DFT results

- monoclinic ordered SnGe1.5Si0.5N4 (No. 12), point defect v_N⁰ (next to 1 Ge, 1 Si and 2 Sn), 28-atom cell, μi = μi(pure element): MACE-MPA-0 (machine-learned potential) E_form 1.6 eV
- hexagonal ordered Sc0.625Al0.375N (No. 187), point defect v_N⁰ (site 2 of 5), 48-atom cell, μi = μi(pure element): DFT-PBEsol E_form 4.0 eV
- trigonal InGa3Al2N6 (No. 156), point defect H_i⁰, 36-atom cell, μi = μi(pure element): DFT-PBE E_form 1.4 eV
- monoclinic Li4Pt3Pd3B2 (No. 4), point defect Li_Pt⁰ (site 1 of 3), 24-atom cell, μi = μi(pure element): DFT-PBEsol E_form 0.3 eV
- GaBAs2 (R3m), neutral As-on-Ga antisite, 28-atom cell, from the pure elements: DFT-PBEsol E_form 1.9 eV
- rhombohedral MgZn2O3 (No. 146), point defect v_Mg⁰ (site 1 of 2), 24-atom cell, μi = μi(pure element): DFT-PBEsol E_form 8.2 eV
- orthorhombic ordered W0.25Mo0.75SeTe (No. 44), point defect W_Mo⁰ (next to 3 Se and 3 Te), 24-atom cell, μi = μi(pure element): r2SCAN+rVV10 (remark: doubtful: it includes the strain energy of another functional's geometry) E_form 0.5 eV
- Ga2AsSb (R3m), neutral H interstitial, 32-atom cell, from the pure elements: DFT-PBEsol E_form 1.3 eV
- IrWO5 (Amm2), neutral Li interstitial, 28-atom cell, from the pure elements: LAK (remark: doubtful: it includes the strain energy of another functional's geometry) E_form -2.6 eV
- cubic ordered Zn0.25Cd0.75S (No. 215), point defect Cd_i⁰, 32-atom cell, μi = μi(pure element): DFT (LDA) (remark: doubtful: it includes the strain energy of another functional's geometry) E_form 1.9 eV
- rhombohedral HfSn3S8 (No. 166), point defect Sn_S⁰ (next to 3 Sn), 24-atom cell, μi = μi(pure element): DFT-PBEsol E_form 0.6 eV
- C54 TiSi2 (No. 70), point defect Si_Ti⁰, Si-rich limit, 36-atom supercell: rev-vdW-DF2 (remark: doubtful: it includes the strain energy of another functional's geometry) E_form 2.9 eV
- Hf2GaSb3 (P-4m2), neutral Sb vacancy (8-fold site), 24-atom cell, from the pure elements: DFT-r2SCAN E_form 2.3 eV
- monoclinic SnGe10Si (No. 6), point defect Ge_i⁰, 24-atom cell, μi = μi(pure element): SevenNet-0 (machine-learned potential) E_form 1.5 eV
- trigonal CoAgCu2Al6 (No. 156), point defect v_Al⁰ (next to 1 Ag, 6 Al, 1 Co and 3 Cu), 30-atom cell, μi = μi(pure element): revPBE (remark: doubtful: it includes the strain energy of another functional's geometry) E_form 1.2 eV
- Ge4SSe3 (Pm), neutral Ge vacancy (site 4 of 4), 32-atom cell, from the pure elements: rVV10 E_form 1.7 eV
- monoclinic ordered In0.75Ga0.25As0.5Sb0.5 (No. 6), point defect v_In⁰ (site 1 of 3), 32-atom cell, μi = μi(pure element): LAK (remark: doubtful: it includes the strain energy of another functional's geometry) E_form 1.4 eV
- tetragonal Ga2AsBi (No. 115), point defect As_Bi⁰, 32-atom cell, μi = μi(pure element): rev-vdW-DF2 (remark: doubtful: it includes the strain energy of another functional's geometry) E_form -0.7 eV
- GeSi3C3Sn (P3m1), neutral Si-on-Sn antisite, 32-atom cell, from the pure elements: DFT-PBEsol E_form -2.1 eV
- SnGeSi6 (P-42m), neutral Sn-on-Ge antisite, 32-atom cell, from the pure elements: PET-OMat-S (machine-learned potential) E_form 0.4 eV
- CdZn4S4Se (Cm), neutral S vacancy (site 1 of 4), 30-atom cell, from the pure elements: DFT-PBE E_form 3.5 eV
- Hf3ZrN4 (P4/mmm), neutral N vacancy (next to 5 Hf and 1 Zr), 32-atom cell, from the pure elements: PET-MAD-S 1.6 (machine-learned potential) E_form 3.2 eV
- SnSiGe2 (P-4m2), neutral Sn-on-Si antisite, 32-atom cell, from the pure elements: MACE-MPA-0 (machine-learned potential) E_form -0.1 eV
- trigonal ordered Mg0.25Cd0.25Zn0.5S (No. 156), point defect v_Zn⁰ (site 1 of 2), 32-atom cell, μi = μi(pure element): DFT-PBE E_form 4.1 eV